According to SevenNet-l3i5 (machine-learned potential), ordered In$_{0.5}$Ga$_{0.5}$N (space group P$\bar{4}$m2) (+1.5% uniaxial strain along [001]) has a strain energy E$_{s}$ of 1.034 meV atom⁻¹ and a tension-positive uniaxial stress of 1.633 GPa.

At the GGA-PBEsol level, Sc3AlN4 (space group Pmmm) (+1.5% biaxial strain in the (100) plane, other dimensions held) shows a strain energy E$_{s}$ of 7.526 meV atom⁻¹ and a mean in-plane stress σ$_{∥}$ (positive = tensile) of 7.740 GPa.

At the LAK level, Ag$_{2}$PdO$_{2}$ (space group Immm) (+1.5% shear strain between [010] and [001]) shows a strain energy E$_{s}$ of 0.105 meV atom⁻¹ and a shear stress component of 0.171 GPa.

According to MACE-MPA-0 (machine-learned potential), Sr2MnCoO6 (space group P4/mmm) (-2.4% biaxial strain in the (100) plane) has a strain energy E$_{s}$ of 7.420 meV atom⁻¹ and a mean in-plane stress σ$_{∥}$ (positive = tensile) of -4.481 GPa.

At the r²SCAN level, a sheet of MoSTe (+2% biaxial strain in its plane) shows a strain energy E$_{s}$ of 10.16 meV atom⁻¹ and an average in-plane stress (tensile positive) of 2.509 N/m.

At the r²SCAN level, HfTiS4 (space group I-4m2) (+0.5% biaxial strain in the (100) plane) shows a strain energy E$_{s}$ of 0.318 meV atom⁻¹ and a mean in-plane stress σ$_{∥}$ (positive = tensile) of 0.644 GPa.

According to GGA-PBEsol, anhydrite (CaSO$_{4}$) (space group Cmcm) (-1.5% biaxial strain in the (010) plane) has a strain energy E$_{s}$ of 3.168 meV atom⁻¹ and a mean in-plane stress σ$_{∥}$ (positive = tensile) of -2.321 GPa.

At the PET-OMAD-S+D3(BJ) (machine-learned potential) level, Y$_{3}$InGa$_{3}$AlN$_{8}$ (space group Pm) (+3% uniaxial strain along [001], other dimensions held) shows a strain energy E$_{s}$ of 8.258 meV atom⁻¹ and a tension-positive uniaxial stress of 6.271 GPa.